First-principles data

With detailed balance with unit sticking on rev-vdW-DF2, we obtain for Ni(PF3)4 adsorbed on NiAl(110) exposing both Al and Ni atoms (remark: this method missed its lab check on binding energies) a log10(kd/s⁻¹) for desorption at 200 °C of 12.9, a log10(kd/s⁻¹) for desorption at 300 °C of 13.5 and a log10(kd/s⁻¹) for desorption at 400 °C of 13.9. Calculations on Rh(EtCp)(cod) adsorbed on Rh(100) (cod: 1,5-cyclooctadiene) with detailed balance with unit sticking on rev-vdW-DF2 (remark: this method missed its lab check on binding energies; an adsorbed state has a lower form, perhaps behind a barrier) yield a log10(kd/s⁻¹) for desorption at 200 °C of -3.4, a log10(kd/s⁻¹) for desorption at 300 °C of 0.3 and a log10(kd/s⁻¹) for desorption at 400 °C of 2.8. With detailed balance with unit sticking on rev-vdW-DF2, we obtain for NO adsorbed on Ir(100) (remark: this method missed its lab check on binding energies) a log10(kd/s⁻¹) for desorption at 200 °C of -10.4, a log10(kd/s⁻¹) for desorption at 300 °C of -5.7 and a log10(kd/s⁻¹) for desorption at 400 °C of -2.5. With detailed balance with unit sticking on r2SCAN+rVV10//rev-vdW-DF2, we obtain for Al(CH3CH(CH2)CH3)2I on D023-ZrAl3(110), Al-terminated (remark: the same calculation in rev-vdW-DF2 missed its lab check on binding energies; some starts fell apart, so it may be short-lived) a log10(kd/s⁻¹) for desorption at 200 °C of 0.8, a log10(kd/s⁻¹) for desorption at 300 °C of 3.9 and a log10(kd/s⁻¹) for desorption at 400 °C of 6.1.